Relaxed structures from a DFT study of these cases:
- a 2-atom Au cluster on β-Si3N4(10-10) with 4.5 NH2 and 4.5 NH per nm²
- a single Au adatom on β-Si3N4(10-10) with 4.5 NH2 and 4.5 NH per nm²
- a 3-atom Au cluster on β-Si3N4(10-10) with 4.5 NH2 and 4.5 NH per nm²
- a 4-atom Au cluster on β-Si3N4(10-10) with 4.5 NH2 and 4.5 NH per nm²
- a 5-atom Au cluster on β-Si3N4(10-10) with 4.5 NH2 and 4.5 NH per nm²
- a 6-atom Au cluster on β-Si3N4(10-10) with 4.5 NH2 and 4.5 NH per nm²

They can include metastable forms and reference structures, such as a clean host or a free molecule. Learned potentials proposed many of the starting structures, and made any amorphous part.

A slab (Au5H30N54Si36, net moment 1 μB), relaxed in r2SCAN+rVV10 with the first 48 atoms held:
125
Lattice="11.5584 0 0 -1.5723 11.451 0 0 0 27.6" pbc="T T F"
H 10.956 0.417 2
H 8.768 2.326 2
H 6.58 4.234 2
H 4.391 6.142 2
H 2.203 8.051 2
H 0.014 9.96 2
H 4.838 0.961 3.159
H 2.649 2.87 3.159
H 0.461 4.778 3.159
H 9.831 6.686 3.159
H 7.642 8.595 3.159
H 5.454 10.504 3.159
Si 10.872 0.317 3.477
Si 8.683 2.225 3.477
Si 6.495 4.134 3.477
Si 4.306 6.042 3.477
Si 2.118 7.951 3.477
Si -0.071 9.859 3.477
N 5.232 0.477 3.956
N 9.247 0.663 3.975
N 3.044 2.386 3.956
N 7.058 2.571 3.975
N 0.855 4.294 3.956
N 4.87 4.48 3.975
N 10.225 6.203 3.956
N 2.681 6.388 3.975
N 8.037 8.111 3.956
N 0.493 8.297 3.975
N 5.848 10.02 3.956
N 9.863 10.205 3.975
N 0.355 1.511 4.179
N 9.725 3.42 4.179
N 7.536 5.328 4.179
N 5.348 7.237 4.179
N 3.159 9.145 4.179
N 0.971 11.054 4.179
Si 1.998 1.186 4.629
Si -0.19 3.095 4.629
Si 9.18 5.004 4.629
Si 6.991 6.912 4.629
Si 4.803 8.82 4.629
Si 2.614 10.729 4.629
Si 6.138 1.516 4.997
Si 3.95 3.425 4.997
Si 1.761 5.333 4.997
Si -0.427 7.242 4.997
Si 8.943 9.15 4.997
Si 6.754 11.059 4.997
N 0.691 6.321 5.936
N 10.058 8.232 5.935
N 7.873 10.141 5.947
N 7.256 0.609 5.96
N 5.077 2.515 5.959
N 2.88 4.415 5.951
N -0.079 3.176 6.35
N 7.087 7.006 6.348
N 2.112 1.277 6.365
N 9.291 5.099 6.35
N 4.898 8.908 6.359
N 2.719 10.816 6.366
Si 3.244 0.375 7.325
Si 1.054 2.282 7.316
Si 10.434 4.193 7.291
Si 8.237 6.114 7.29
Si 6.04 8.008 7.308
Si 3.855 9.914 7.322
Si 7.392 0.745 7.692
Si 5.211 2.66 7.691
Si 3.007 4.56 7.677
Si 0.826 6.467 7.653
Si 10.194 8.38 7.651
Si 8.004 10.273 7.672
N 0.291 8.065 8.071
N 9.654 9.956 8.144
N 9.034 0.402 8.151
N 6.858 2.337 8.216
N 4.648 4.239 8.159
N 2.46 6.144 8.154
N 9.154 7.179 8.247
N 4.173 1.443 8.285
N 1.968 3.352 8.286
N -0.207 5.258 8.251
N 6.961 9.071 8.273
N 4.774 10.986 8.296
N 0.163 1.268 8.416
N 9.546 3.16 8.367
N 7.332 5.095 8.363
N 5.15 6.996 8.406
N 2.965 8.896 8.431
N 0.779 10.81 8.438
Si 7.934 3.554 8.838
Si 5.704 5.417 8.85
Si 1.315 9.214 8.833
Si 10.072 1.587 8.851
Si 3.515 7.307 8.875
Si -0.876 11.136 8.871
H 4.197 1.245 9.274
H 1.763 3.358 9.277
H -0.212 5.093 9.253
H 8.995 7.146 9.251
H 6.954 8.918 9.28
H 4.918 10.693 9.253
N 9.791 1.453 10.554
N 8.038 3.657 10.613
N 5.672 5.154 10.564
N 3.354 7.129 10.576
N 1.073 8.928 10.59
N -1.003 10.903 10.58
H 9.623 0.518 10.91
H 9.786 10.335 10.919
H 8.405 2.782 10.993
H 7.128 3.909 11.007
H 4.743 5.06 10.952
H 2.71 6.461 10.981
H 0.599 9.737 11.002
Au 9.464 5.256 11.098
H 6.168 5.863 11.099
Au -0.324 7.267 11.072
H 1.953 8.709 11.052
H 0.692 0.255 11.18
H 10.423 1.95 11.173
H 4.102 7.384 11.203
Au 0.485 4.785 11.649
Au 8.653 7.757 11.576
Au 6.833 9.522 11.667

A slab (Au5H30N54Si36, net moment 1 μB), relaxed in r2SCAN+rVV10 with the first 48 atoms held:
125
Lattice="11.5584 0 0 -1.5723 11.451 0 0 0 27.6" pbc="T T F"
H 10.956 0.417 2
H 8.768 2.326 2
H 6.58 4.234 2
H 4.391 6.142 2
H 2.203 8.051 2
H 0.014 9.96 2
H 4.838 0.961 3.159
H 2.649 2.87 3.159
H 0.461 4.778 3.159
H 9.831 6.686 3.159
H 7.642 8.595 3.159
H 5.454 10.504 3.159
Si 10.872 0.317 3.477
Si 8.683 2.225 3.477
Si 6.495 4.134 3.477
Si 4.306 6.042 3.477
Si 2.118 7.951 3.477
Si -0.071 9.859 3.477
N 5.232 0.477 3.956
N 9.247 0.663 3.975
N 3.044 2.386 3.956
N 7.058 2.571 3.975
N 0.855 4.294 3.956
N 4.87 4.48 3.975
N 10.225 6.203 3.956
N 2.681 6.388 3.975
N 8.037 8.111 3.956
N 0.493 8.297 3.975
N 5.848 10.02 3.956
N 9.863 10.205 3.975
N 0.355 1.511 4.179
N 9.725 3.42 4.179
N 7.536 5.328 4.179
N 5.348 7.237 4.179
N 3.159 9.145 4.179
N 0.971 11.054 4.179
Si 1.998 1.186 4.629
Si -0.19 3.095 4.629
Si 9.18 5.004 4.629
Si 6.991 6.912 4.629
Si 4.803 8.82 4.629
Si 2.614 10.729 4.629
Si 6.138 1.516 4.997
Si 3.95 3.425 4.997
Si 1.761 5.333 4.997
Si -0.427 7.242 4.997
Si 8.943 9.15 4.997
Si 6.754 11.059 4.997
N 7.256 0.596 5.935
N 5.054 2.502 5.941
N 2.875 4.414 5.946
N 0.688 6.33 5.958
N 10.068 8.233 5.963
N 7.871 10.139 5.951
N 4.919 8.896 6.347
N 2.728 10.82 6.35
N 2.116 1.293 6.354
N -0.08 3.194 6.364
N 9.28 5.087 6.367
N 7.095 6.987 6.361
Si 3.247 0.381 7.297
Si 1.049 2.28 7.314
Si 10.414 4.184 7.326
Si 8.226 6.088 7.327
Si 6.041 7.993 7.314
Si 3.868 9.906 7.285
Si 7.391 0.736 7.653
Si 5.196 2.644 7.658
Si 3.009 4.549 7.668
Si 0.824 6.471 7.689
Si 10.195 8.373 7.697
Si 7.993 10.274 7.68
N 6.85 2.334 8.07
N 2.466 6.125 8.141
N 9.025 0.414 8.152
N 4.649 4.22 8.156
N 0.289 8.059 8.219
N 9.634 9.951 8.164
N 4.779 10.979 8.243
N 4.156 1.442 8.292
N 1.973 3.34 8.297
N -0.218 5.258 8.283
N 9.15 7.16 8.29
N 6.951 9.067 8.278
N 0.159 1.258 8.402
N 9.525 3.163 8.436
N 7.335 5.073 8.444
N 5.151 6.98 8.414
N 2.974 8.872 8.351
N 0.759 10.807 8.351
Si 7.872 3.476 8.848
Si 3.504 7.306 8.85
Si 1.371 9.274 8.841
Si -0.867 11.127 8.848
Si 10.079 1.574 8.881
Si 5.684 5.402 8.881
H 4.408 1.065 9.204
H 2.264 2.932 9.174
H 4.865 10.741 9.226
H -0.237 5.098 9.279
H 8.988 7.128 9.288
H 6.902 8.953 9.287
N 3.212 7.173 10.549
N 9.907 1.417 10.589
N 7.617 3.165 10.595
N 5.571 5.165 10.59
N 1.491 9.412 10.612
N -0.915 10.859 10.557
H 9.413 0.607 10.95
H 4.771 4.662 10.944
H 3.022 6.24 10.883
H 9.739 10.585 10.937
H 7.091 3.939 11.01
H 1.826 8.531 11.01
H 0.594 9.704 11.004
Au 6.504 1.294 11.05
H 8.5 2.985 11.068
Au 3.115 10.8 11.072
H 1.069 0.112 11.158
H 10.7 1.626 11.176
H 5.758 5.966 11.192
H 3.887 7.61 11.178
Au 7.933 9.071 11.617
Au 5.607 10.301 11.715
Au 5.872 7.891 12.798

A slab (Au5H30N54Si36, net moment 1 μB), relaxed in r2SCAN+rVV10 with the first 48 atoms held:
125
Lattice="11.5584 0 0 -1.5723 11.451 0 0 0 27.6" pbc="T T F"
H 10.956 0.417 2
H 8.768 2.326 2
H 6.58 4.234 2
H 4.391 6.142 2
H 2.203 8.051 2
H 0.014 9.96 2
H 4.838 0.961 3.159
H 2.649 2.87 3.159
H 0.461 4.778 3.159
H 9.831 6.686 3.159
H 7.642 8.595 3.159
H 5.454 10.504 3.159
Si 10.872 0.317 3.477
Si 8.683 2.225 3.477
Si 6.495 4.134 3.477
Si 4.306 6.042 3.477
Si 2.118 7.951 3.477
Si -0.071 9.859 3.477
N 5.232 0.477 3.956
N 9.247 0.663 3.975
N 3.044 2.386 3.956
N 7.058 2.571 3.975
N 0.855 4.294 3.956
N 4.87 4.48 3.975
N 10.225 6.203 3.956
N 2.681 6.388 3.975
N 8.037 8.111 3.956
N 0.493 8.297 3.975
N 5.848 10.02 3.956
N 9.863 10.205 3.975
N 0.355 1.511 4.179
N 9.725 3.42 4.179
N 7.536 5.328 4.179
N 5.348 7.237 4.179
N 3.159 9.145 4.179
N 0.971 11.054 4.179
Si 1.998 1.186 4.629
Si -0.19 3.095 4.629
Si 9.18 5.004 4.629
Si 6.991 6.912 4.629
Si 4.803 8.82 4.629
Si 2.614 10.729 4.629
Si 6.138 1.516 4.997
Si 3.95 3.425 4.997
Si 1.761 5.333 4.997
Si -0.427 7.242 4.997
Si 8.943 9.15 4.997
Si 6.754 11.059 4.997
N 2.877 4.415 5.945
N 0.688 6.313 5.937
N 10.06 8.234 5.934
N 7.257 0.61 5.962
N 5.075 2.514 5.958
N 7.872 10.142 5.95
N 9.288 5.098 6.348
N 7.083 7.006 6.346
N 2.115 1.27 6.363
N -0.061 3.199 6.354
N 4.896 8.904 6.362
N 2.719 10.808 6.368
Si 3.242 0.366 7.327
Si 1.059 2.282 7.311
Si 10.437 4.203 7.297
Si 8.229 6.11 7.284
Si 6.037 8.003 7.312
Si 3.852 9.908 7.327
Si 7.391 0.743 7.696
Si 5.207 2.652 7.69
Si 3.01 4.56 7.665
Si 0.824 6.466 7.654
Si 10.192 8.376 7.652
Si 8.003 10.271 7.678
N 4.643 4.232 8.146
N 2.464 6.142 8.138
N 0.293 8.061 8.065
N 9.652 9.952 8.148
N 9.033 0.402 8.162
N 6.851 2.332 8.225
N 9.143 7.179 8.239
N 4.167 1.436 8.299
N 1.979 3.349 8.277
N -0.216 5.269 8.274
N 6.953 9.072 8.279
N 4.767 10.986 8.304
N 0.167 1.264 8.402
N 9.54 3.16 8.351
N 7.321 5.09 8.35
N 5.151 6.99 8.413
N 2.963 8.894 8.443
N 0.778 10.802 8.44
Si 10.079 1.594 8.842
Si 7.933 3.556 8.837
Si 5.697 5.405 8.849
Si 1.306 9.207 8.844
Si 3.511 7.303 8.871
Si -0.876 11.133 8.874
H 4.39 1.082 9.218
H 9.002 7.13 9.243
H 4.968 10.654 9.24
H 2.042 3.12 9.257
H -0.463 5.309 9.259
H 6.966 8.902 9.281
N 5.626 5.089 10.548
N 9.831 1.497 10.552
N 8.066 3.68 10.608
N 3.303 7.132 10.578
N 1.046 8.895 10.592
N -1.003 10.923 10.58
H 9.655 0.563 10.922
H 4.714 4.836 10.899
H 2.849 6.301 10.923
H 9.796 10.353 10.938
H 8.493 2.831 10.986
H 7.15 3.875 11.017
H 1.893 8.491 11.001
Au 9.221 5.474 11.078
Au -0.652 7.534 11.051
H 0.743 9.741 11.07
H 0.715 0.268 11.182
H 10.498 1.968 11.15
H 6.013 5.806 11.164
H 4.077 7.386 11.19
Au 6.862 10.018 11.606
Au 8.393 7.877 11.72
Au 5.962 7.82 12.79

A slab (Au5H30N54Si36, net moment 1 μB), relaxed in r2SCAN+rVV10 with the first 48 atoms held:
125
Lattice="11.5584 0 0 -1.5723 11.451 0 0 0 27.6" pbc="T T F"
H 10.956 0.417 2
H 8.768 2.326 2
H 6.58 4.234 2
H 4.391 6.142 2
H 2.203 8.051 2
H 0.014 9.96 2
H 4.838 0.961 3.159
H 2.649 2.87 3.159
H 0.461 4.778 3.159
H 9.831 6.686 3.159
H 7.642 8.595 3.159
H 5.454 10.504 3.159
Si 10.872 0.317 3.477
Si 8.683 2.225 3.477
Si 6.495 4.134 3.477
Si 4.306 6.042 3.477
Si 2.118 7.951 3.477
Si -0.071 9.859 3.477
N 5.232 0.477 3.956
N 9.247 0.663 3.975
N 3.044 2.386 3.956
N 7.058 2.571 3.975
N 0.855 4.294 3.956
N 4.87 4.48 3.975
N 10.225 6.203 3.956
N 2.681 6.388 3.975
N 8.037 8.111 3.956
N 0.493 8.297 3.975
N 5.848 10.02 3.956
N 9.863 10.205 3.975
N 0.355 1.511 4.179
N 9.725 3.42 4.179
N 7.536 5.328 4.179
N 5.348 7.237 4.179
N 3.159 9.145 4.179
N 0.971 11.054 4.179
Si 1.998 1.186 4.629
Si -0.19 3.095 4.629
Si 9.18 5.004 4.629
Si 6.991 6.912 4.629
Si 4.803 8.82 4.629
Si 2.614 10.729 4.629
Si 6.138 1.516 4.997
Si 3.95 3.425 4.997
Si 1.761 5.333 4.997
Si -0.427 7.242 4.997
Si 8.943 9.15 4.997
Si 6.754 11.059 4.997
N 7.252 0.599 5.938
N 5.064 2.508 5.945
N 10.057 8.228 5.948
N 7.872 10.139 5.936
N 2.883 4.426 5.957
N 0.701 6.324 5.963
N 7.106 6.996 6.349
N 2.115 1.291 6.363
N -0.082 3.19 6.36
N 9.281 5.086 6.359
N 4.913 8.912 6.351
N 2.722 10.829 6.352
Si 3.242 0.375 7.315
Si 1.054 2.286 7.317
Si 10.429 4.198 7.315
Si 8.237 6.102 7.311
Si 6.06 8.011 7.291
Si 3.86 9.927 7.296
Si 7.388 0.731 7.658
Si 5.194 2.641 7.666
Si 3.01 4.572 7.685
Si 0.825 6.464 7.701
Si 10.181 8.365 7.677
Si 8.008 10.277 7.656
N 9.044 0.421 8.086
N 6.842 2.319 8.128
N 4.649 4.22 8.143
N 0.264 8.043 8.15
N 9.648 9.958 8.135
N 2.48 6.153 8.231
N 4.162 1.438 8.292
N 1.967 3.362 8.28
N -0.217 5.253 8.301
N 9.145 7.16 8.286
N 6.97 9.075 8.255
N 4.766 10.993 8.272
N 0.162 1.262 8.412
N 9.523 3.159 8.392
N 7.329 5.073 8.393
N 5.163 6.969 8.351
N 2.945 8.906 8.359
N 0.779 10.806 8.407
Si 10.071 1.585 8.823
Si 7.89 3.501 8.809
Si 5.691 5.402 8.827
Si 3.563 7.377 8.846
Si 1.314 9.217 8.846
Si -0.864 11.123 8.858
H 4.379 1.091 9.215
H 4.933 10.691 9.234
H 1.781 3.338 9.271
H -0.497 5.304 9.278
H 9.09 7.048 9.297
H 7.022 8.877 9.252
N 5.543 5.163 10.537
N 1.22 8.919 10.548
N 9.866 1.358 10.584
N 7.777 3.361 10.578
N 3.693 7.55 10.616
N -1.085 10.972 10.564
H 10.678 0.792 10.887
H 7.879 2.415 10.947
H 6.865 3.732 10.866
H 4.74 4.698 10.929
H 0.336 8.548 10.89
H 10.003 10.139 10.916
H 2.78 7.833 10.988
H 9.882 2.23 11.114
H 4.027 6.722 11.093
Au 5.17 9.169 11.085
Au 6.772 11.203 11.09
H 6.01 5.774 11.196
H 1.559 9.631 11.182
H -0.334 11.236 11.184
Au 9.119 4.895 11.289
Au 7.824 8.826 11.648
Au 9.843 7.25 11.86

A slab (Au5H30N54Si36, net moment 1 μB), relaxed in r2SCAN+rVV10 with the first 48 atoms held:
125
Lattice="11.5584 0 0 -1.5723 11.451 0 0 0 27.6" pbc="T T F"
H 10.956 0.417 2
H 8.768 2.326 2
H 6.58 4.234 2
H 4.391 6.142 2
H 2.203 8.051 2
H 0.014 9.96 2
H 4.838 0.961 3.159
H 2.649 2.87 3.159
H 0.461 4.778 3.159
H 9.831 6.686 3.159
H 7.642 8.595 3.159
H 5.454 10.504 3.159
Si 10.872 0.317 3.477
Si 8.683 2.225 3.477
Si 6.495 4.134 3.477
Si 4.306 6.042 3.477
Si 2.118 7.951 3.477
Si -0.071 9.859 3.477
N 5.232 0.477 3.956
N 9.247 0.663 3.975
N 3.044 2.386 3.956
N 7.058 2.571 3.975
N 0.855 4.294 3.956
N 4.87 4.48 3.975
N 10.225 6.203 3.956
N 2.681 6.388 3.975
N 8.037 8.111 3.956
N 0.493 8.297 3.975
N 5.848 10.02 3.956
N 9.863 10.205 3.975
N 0.355 1.511 4.179
N 9.725 3.42 4.179
N 7.536 5.328 4.179
N 5.348 7.237 4.179
N 3.159 9.145 4.179
N 0.971 11.054 4.179
Si 1.998 1.186 4.629
Si -0.19 3.095 4.629
Si 9.18 5.004 4.629
Si 6.991 6.912 4.629
Si 4.803 8.82 4.629
Si 2.614 10.729 4.629
Si 6.138 1.516 4.997
Si 3.95 3.425 4.997
Si 1.761 5.333 4.997
Si -0.427 7.242 4.997
Si 8.943 9.15 4.997
Si 6.754 11.059 4.997
N 7.258 0.599 5.932
N 5.058 2.506 5.938
N 2.878 4.418 5.943
N 7.872 10.141 5.949
N 0.691 6.332 5.956
N 10.069 8.235 5.961
N 4.92 8.897 6.346
N 2.73 10.822 6.349
N 2.116 1.291 6.354
N -0.08 3.194 6.364
N 9.282 5.089 6.366
N 7.096 6.986 6.361
Si 3.252 0.386 7.295
Si 1.055 2.286 7.312
Si 10.418 4.19 7.325
Si 8.231 6.092 7.326
Si 6.047 7.998 7.312
Si 3.872 9.911 7.284
Si 7.394 0.738 7.65
Si 5.198 2.647 7.656
Si 3.011 4.552 7.665
Si 0.827 6.474 7.686
Si 10.198 8.375 7.695
Si 7.995 10.276 7.677
N 9.028 0.416 8.145
N 6.852 2.336 8.065
N 4.652 4.223 8.146
N 2.468 6.128 8.134
N 0.29 8.059 8.219
N 9.636 9.954 8.158
N 4.782 10.982 8.242
N 4.159 1.446 8.292
N 1.977 3.344 8.296
N -0.215 5.262 8.282
N 9.153 7.164 8.29
N 2.978 8.876 8.347
N 6.954 9.071 8.277
N 0.764 10.811 8.348
N 0.162 1.262 8.395
N 9.529 3.169 8.434
N 7.34 5.076 8.44
N 5.153 6.982 8.406
Si 7.875 3.479 8.841
Si 3.508 7.309 8.84
Si 1.373 9.277 8.834
Si -0.863 11.131 8.837
Si 10.082 1.578 8.869
Si 5.688 5.405 8.87
H 4.419 1.062 9.199
H 2.275 2.931 9.169
H 4.88 10.736 9.222
H -0.233 5.101 9.278
H 8.987 7.133 9.287
H 6.914 8.951 9.286
N 3.213 7.173 10.539
N -0.912 10.863 10.547
N 9.91 1.419 10.577
N 7.614 3.164 10.587
N 5.571 5.166 10.578
N 1.494 9.414 10.604
H 9.413 0.609 10.935
H 4.769 4.662 10.927
H 3.023 6.238 10.871
H 9.739 10.592 10.926
Au 6.501 1.298 11.048
H 7.084 3.941 10.995
H 1.828 8.532 11.002
H 0.595 9.705 10.995
H 1.072 0.119 11.144
H 8.497 2.994 11.066
Au 3.117 10.8 11.077
H 10.702 1.626 11.165
H 5.755 5.969 11.182
H 3.895 7.605 11.166
Au 7.956 9.104 11.597
Au 5.614 10.304 11.71
Au 5.9 7.869 12.741

A slab (Au5H30N54Si36, net moment 1 μB), relaxed in r2SCAN+rVV10 with the first 48 atoms held:
125
Lattice="11.5584 0 0 -1.5723 11.451 0 0 0 27.6" pbc="T T F"
H 10.956 0.417 2
H 8.768 2.326 2
H 6.58 4.234 2
H 4.391 6.142 2
H 2.203 8.051 2
H 0.014 9.96 2
H 4.838 0.961 3.159
H 2.649 2.87 3.159
H 0.461 4.778 3.159
H 9.831 6.686 3.159
H 7.642 8.595 3.159
H 5.454 10.504 3.159
Si 10.872 0.317 3.477
Si 8.683 2.225 3.477
Si 6.495 4.134 3.477
Si 4.306 6.042 3.477
Si 2.118 7.951 3.477
Si -0.071 9.859 3.477
N 5.232 0.477 3.956
N 9.247 0.663 3.975
N 3.044 2.386 3.956
N 7.058 2.571 3.975
N 0.855 4.294 3.956
N 4.87 4.48 3.975
N 10.225 6.203 3.956
N 2.681 6.388 3.975
N 8.037 8.111 3.956
N 0.493 8.297 3.975
N 5.848 10.02 3.956
N 9.863 10.205 3.975
N 0.355 1.511 4.179
N 9.725 3.42 4.179
N 7.536 5.328 4.179
N 5.348 7.237 4.179
N 3.159 9.145 4.179
N 0.971 11.054 4.179
Si 1.998 1.186 4.629
Si -0.19 3.095 4.629
Si 9.18 5.004 4.629
Si 6.991 6.912 4.629
Si 4.803 8.82 4.629
Si 2.614 10.729 4.629
Si 6.138 1.516 4.997
Si 3.95 3.425 4.997
Si 1.761 5.333 4.997
Si -0.427 7.242 4.997
Si 8.943 9.15 4.997
Si 6.754 11.059 4.997
N 7.257 0.596 5.949
N 5.063 2.5 5.936
N 2.872 4.412 5.932
N 0.692 6.328 5.936
N 10.059 8.239 5.956
N 7.881 10.147 5.961
N 2.106 1.267 6.348
N -0.079 3.201 6.357
N 9.278 5.103 6.362
N 7.09 6.993 6.366
N 4.911 8.904 6.365
N 2.728 10.81 6.353
Si 3.248 0.362 7.301
Si 1.051 2.264 7.287
Si 10.379 4.168 7.293
Si 8.216 6.091 7.33
Si 6.038 7.997 7.329
Si 3.854 9.908 7.319
Si 3.03 4.559 7.642
Si 0.838 6.488 7.647
Si 7.385 0.738 7.677
Si 5.193 2.639 7.659
Si 10.19 8.379 7.688
Si 8.013 10.286 7.698
N 6.827 2.32 8.132
N 4.666 4.242 8.078
N 2.471 6.135 8.105
N 0.276 8.033 8.131
N 9.021 0.412 8.174
N 9.658 9.958 8.221
N 0.143 1.254 8.345
N 4.139 1.449 8.261
N 1.934 3.381 8.262
N -0.132 5.176 8.312
N 9.194 7.124 8.283
N 6.985 9.054 8.284
N 4.773 10.978 8.281
N 9.499 3.154 8.367
N 7.331 5.069 8.431
N 5.144 6.982 8.44
N 2.963 8.894 8.424
N 0.782 10.776 8.363
H 0.638 4.471 8.489
Si 10.083 1.591 8.865
Si 7.874 3.474 8.874
Si 5.688 5.389 8.863
Si 3.49 7.307 8.875
Si 1.312 9.213 8.861
Si -0.821 11.175 8.867
H 2.102 3.085 9.229
H 3.978 1.426 9.27
H 9.262 6.897 9.271
H 6.987 8.882 9.279
H 4.607 10.953 9.276
Au -0.512 5.306 10.396
N 0.999 9.048 10.546
N 10.101 1.402 10.578
N 7.751 3.181 10.556
N 5.446 5.119 10.608
N 3.309 7.032 10.563
N -0.722 11.295 10.627
H 6.863 2.889 10.946
H 2.613 6.362 10.882
H 0.803 8.115 10.887
H 11.505 0.118 11.021
H 9.18 1.518 10.986
H 10.717 2.074 11.038
H 4.881 5.893 10.974
H -0.38 10.421 11.026
Au 2.283 1.49 11.1
Au 3.978 3.42 11.104
H 6.311 5.043 11.131
H 8.32 3.694 11.22
H 3.398 7.794 11.217
H 1.585 9.547 11.204
Au 1.406 3.987 11.841
Au 10.724 5.177 12.884

A slab (Au5H30N54Si36, net moment 1 μB), relaxed in PBEsol with the first 48 atoms held:
125
Lattice="11.5584 0 0 -1.5723 11.451 0 0 0 27.6" pbc="T T F"
H 10.956 0.417 2
H 8.768 2.326 2
H 6.58 4.234 2
H 4.391 6.142 2
H 2.203 8.051 2
H 0.014 9.96 2
H 4.838 0.961 3.159
H 2.649 2.87 3.159
H 0.461 4.778 3.159
H 9.831 6.686 3.159
H 7.642 8.595 3.159
H 5.454 10.504 3.159
Si 10.872 0.317 3.477
Si 8.683 2.225 3.477
Si 6.495 4.134 3.477
Si 4.306 6.042 3.477
Si 2.118 7.951 3.477
Si -0.071 9.859 3.477
N 5.232 0.477 3.956
N 9.247 0.663 3.975
N 3.044 2.386 3.956
N 7.058 2.571 3.975
N 0.855 4.294 3.956
N 4.87 4.48 3.975
N 10.225 6.203 3.956
N 2.681 6.388 3.975
N 8.037 8.111 3.956
N 0.493 8.297 3.975
N 5.848 10.02 3.956
N 9.863 10.205 3.975
N 0.355 1.511 4.179
N 9.725 3.42 4.179
N 7.536 5.328 4.179
N 5.348 7.237 4.179
N 3.159 9.145 4.179
N 0.971 11.054 4.179
Si 1.998 1.186 4.629
Si -0.19 3.095 4.629
Si 9.18 5.004 4.629
Si 6.991 6.912 4.629
Si 4.803 8.82 4.629
Si 2.614 10.729 4.629
Si 6.138 1.516 4.997
Si 3.95 3.425 4.997
Si 1.761 5.333 4.997
Si -0.427 7.242 4.997
Si 8.943 9.15 4.997
Si 6.754 11.059 4.997
N 7.252 0.601 5.946
N 7.873 10.14 5.942
N 5.067 2.513 5.95
N 2.886 4.429 5.963
N 0.704 6.327 5.97
N 10.059 8.23 5.956
N 2.117 1.293 6.369
N -0.079 3.193 6.365
N 9.285 5.089 6.364
N 7.115 7.003 6.354
N 4.919 8.918 6.356
N 2.727 10.836 6.358
Si 3.254 0.389 7.328
Si 1.064 2.298 7.327
Si 10.441 4.21 7.325
Si 8.251 6.116 7.323
Si 6.075 8.026 7.301
Si 3.874 9.943 7.308
Si 7.395 0.742 7.671
Si 5.205 2.654 7.675
Si 3.019 4.586 7.696
Si 0.836 6.476 7.712
Si 10.191 8.376 7.687
Si 8.019 10.288 7.666
N 9.058 0.437 8.09
N 6.855 2.335 8.141
N 9.665 9.976 8.142
N 4.66 4.236 8.154
N 2.494 6.17 8.25
N 0.278 8.059 8.162
N 4.169 1.455 8.31
N 1.975 3.377 8.295
N -0.208 5.265 8.322
N 9.158 7.17 8.31
N 6.981 9.088 8.278
N 4.773 11.006 8.303
N 0.178 1.28 8.445
N 9.542 3.175 8.422
N 7.346 5.09 8.42
N 5.181 6.984 8.371
N 2.957 8.924 8.38
N 0.798 10.826 8.447
Si 10.081 1.594 8.849
Si 7.905 3.516 8.837
Si 5.704 5.414 8.85
Si 3.582 7.396 8.869
Si 1.325 9.229 8.874
Si -0.852 11.136 8.888
H 4.416 1.082 9.225
H 1.777 3.351 9.293
H -0.514 5.324 9.301
H 9.12 7.04 9.332
H 7.021 8.897 9.293
H 4.991 10.657 9.257
N 9.87 1.337 10.613
N 7.776 3.371 10.612
N 5.557 5.157 10.568
N 3.715 7.598 10.645
N 1.228 8.909 10.584
N -1.096 10.978 10.599
H 10.714 0.769 10.896
H 6.848 3.772 10.874
H 4.725 4.71 10.948
H 0.345 8.487 10.909
H 9.966 10.137 10.938
H 7.858 2.408 10.98
H 2.779 7.92 10.981
H 4.013 6.753 11.141
Au 5.211 9.168 11.088
Au 6.817 11.206 11.092
H 9.872 2.217 11.153
H 6.012 5.793 11.227
H 1.512 9.649 11.227
H -0.334 11.218 11.231
Au 9.108 4.874 11.313
Au 7.839 8.834 11.67
Au 9.832 7.231 11.874
